{"compound": "tetragonal P42/nmc ZrO2 with Tm substituting 12.5% of the cation sites and charge-compensating vacancies on 3.12% of the O sites", "system": "fully relaxed, single Zr28Tm4O62 SQS", "method": "DFT (PBEsol)", "remark": "the same calculation in r2SCAN+rVV10 missed its lab check", "energy relative to the polar Pca21 phase [meV per formula unit]": -37.8}
{"compound": "amorphous WO3", "system": "reaction W-O + NH3 → W-NH2 + H-O of one molecule with one W-O bond, at one 1.69 Å bond picked as typical, with the attacked W bonded to 6 O, and the leaving O to 1 W", "method": "transition-state theory on r2SCAN+rVV10", "remark": "not checked against measurements; a learned potential made the glass; other bonds change too; its cells are open ones, with large voids; the search is unsure in glasses with a metal; the attacked bond doesn't fully break; no tunnelling or back reaction", "log10 of the rate per bond in s⁻¹ (in equilibrium with the gas at 1 bar, 400 °C)": -2.8, "log10 of the rate per bond in s⁻¹ (in equilibrium with the gas at 1 bar, 900 °C)": 1.6}
{"compound": "a-InGaO (In:Ga = 1:2)", "system": "O atom (bonded to 1 In and 2 Ga; 3.32 Å from the defect) at interstitial H (charge +1; as a hydroxyl; nearest metals Ga at 2.3 Å, Ga at 2.5 Å, Ga at 2.6 Å, In at 2.8 Å and In at 2.9 Å)", "method": "LAK on r2SCAN geometries", "remark": "such values missed their lab check; a learned potential made the glass", "quadrupole coupling C_Q of ¹⁷O [MHz]": 5.55}
{"compound": "α-cristobalite SiO2(101) with 4.9 single silanols per nm²", "system": "band of the Si-O stretch of OH bonded to Hf and Si (mixed with the torsion of OH bonded to Si; 2 modes per cell) at the reacting site before the step Hf-O-H* + SiCl4 → Hf-O-SiCl3* + HCl (earlier: HfCl4 binds at O-H and loses Cl as HCl, then H2O replaces the grafted group's Cl with OH, releasing HCl (three times)), 1.6 nm² cell", "method": "r2SCAN+rVV10", "remark": "such values missed their lab check in r2SCAN+rVV10", "harmonic wavenumber (intensity-weighted mean) [cm-1]": 843, "harmonic wavenumber with D in place of H [cm-1]": 731}